DFT results

C17H13ClN4O [P-1, No. 2] | r2SCAN+rVV10 shifted to the HSE06 gap | Abbe value 5.5